Compound & Case & Method & Remark & σ of the initial-state Zn 1s CLS over atoms [eV] & Minimum minus mean Zn 1s binding energy in the initial-state approximation [eV] & Maximum initial-state Zn 1s binding-energy shift relative to the mean over these atoms [eV] \\
\hline
a-In–Ga–Zn–O with cation ratio In:Ga:Zn = 1:4:1 & 12 Zn atoms, defect-free, melt-quenched sample 5 & r²SCAN & not checked against measurements; a learned potential made the glass & 0.32 & -0.64 & 0.33 \\
amorphous In-Zn mixed oxide with a molar In-to-Zn ratio of 1:2 & 48 Zn atoms, defect-free, melt-quenched sample 3 & r²SCAN & not checked against measurements; a learned potential made the glass & 0.23 & -0.53 & 0.46 \\
amorphous In-Zn mixed oxide with a molar In-to-Zn ratio of 2:1 & 24 Zn atoms, defect-free, melt-quenched sample 8 & r²SCAN & not checked against measurements; a learned potential made the glass & 0.31 & -0.57 & 0.63 \\